Within r²SCAN with semicore states, an O atom (bonded to 2 In, 1 Ga and 1 Zn at 1.86 to 2.23 Å) in amorphous InGaZnO4 of low density (5.53 g/cm³) (defect-free, quenched sample 6) (remark: such values missed their lab check; a learned potential made the glass) is found to have a NQCC C_Q for ¹⁷O of -2.07 MHz. Within HSE06, K on Si's site in α-quartz SiO2 [P3221] (remark: this charge state isn't settled) is found to have a d_min(K–O), q = -3 of 2.38 Å and an off-center distance of the K dopant, charge state -3 of 0.40 Å.